Calculated properties

Q: What does TM give for Br4 Cs3 Fr1 in Cmmm, No. 65?
A: The mean electron mass is 0.39 m_e.

Task: estimate the HSE06+BSE result for C1 N2 O2 Y2 in P-3m1, No. 164 (+6.75% shear, axes [11-20] and [1-100]).
Answer: binding energy of the lowest direct exciton 0.667 eV and refractive index at 589 nm with excitons 2.046